Simulation summary

Q: What does GFN1-xTB (tight binding) give for GeC (space group #136)?
A: The hole mass (harmonic mean over directions) is 0.606 m_e, the shear modulus (Hill average) is 89.23 GPa, the Young's modulus (Hill average) is 223.9 GPa, the elastic constant C11 is 258.4 GPa, the elastic constant C12 is 97.41 GPa and the elastic constant C13 is 83.61 GPa.

Task: estimate the PBEsol result for Zr2NbTi3Ge2Si (space group #38).
Answer: density of states within about 0.4 eV of the Fermi level 0.503 states/eV per atom and energy of mixing from Zr3Ti3Ge2Si and Nb3Ti3Ge2Si in the P-62m structure -9.252 meV/atom

Task: estimate the PBEsol+D3 result for the (110) surface of Mg2SSe (space group I-42d) (6.1 Å film).
Answer: electron affinity 2.98 eV

Task: estimate the rev-vdW-DF2 result for the (100) surface of BaCuSi (space group P4/nmm) (8.3 Å film).
Answer: work function 3.10 eV

Task: estimate the r²SCAN result for the (001) face of CsLiCu2Br4 (space group #23) (film thickness 13.5 Å).
Answer: electron affinity 2.66 eV

Q: What does LDA give for Ag6BiSbS4Se4 (space group #1)?
A: The density of states within about 0.4 eV of the Fermi level is 0.367 states/eV per atom.

Task: estimate the r²SCAN result for ordered Ir2Te1.25S1.75 (space group #1).
Answer: energy of mixing from Ir2S3 and Ir2Te3 in the Pbcn structure 181.2 meV/atom

Q: What does HISS give for the (100) face of Lu2TlF7 (space group #65) (film thickness 6.9 Å)?
A: The ionization energy is 9.30 eV.

Q: What does HISS give for Y8GeAs3Te3 (space group #166)?
A: The density of states within about 0.4 eV of the Fermi level is 0.340 states/eV per atom.

Task: estimate the HSE06 result for the (010) face of Pb3CdSnTe5 (space group #8) (film thickness 6.7 Å).
Answer: calculated band gap 0.77 eV

Task: estimate the sX-LDA result for the (010) face of Al2Te3 (space group #9) (film thickness 19.0 Å).
Answer: calculated smallest direct gap 1.677 eV
Experiment gives bulk Al2Te3 (wurtzite, P63mc) an optical gap of 2.2 eV (300 K).

Task: estimate the r²SCAN result for La4BBrCl4 (space group C2/m).
Answer: energy of formation -1.94 eV/atom